We ran DD-RSH-CAM on a manganese interstitial in tetragonal ZnMgSe2 (space group P-4m2, #115) (atomically ordered alloy) (remark: a lower state may be missing; this method missed its lab check on levels) and found that its free-to-bound emission linewidth at 300 K (hole capture in charge state +1) is 0.57 eV.
We ran HSE06 on the nickel-selenium pair (Ni_i–Se_Si) in diamond cubic Si (ground-state structure at each charge state q) and found that its ε(+1/0) − E_VBM at ΔV/V = -1.5% (hydrostatic) is 0.734 eV, its ε(+1/0) − E_VBM at ΔV/V = +1.5% (hydrostatic) is 0.792 eV, its ε(+1/0) − E_VBM at +2% (001) biaxial strain, lowest-energy orientation is 0.607 eV, its thermodynamic transition level (+1/0) relative to the valence band maximum, uniaxial stress along [110] giving -1% strain, energetically preferred orientation is 0.680 eV and its thermodynamic transition level (+1/0) relative to the valence band maximum, uniaxial stress along [110] giving +1% strain, energetically preferred orientation is 0.724 eV.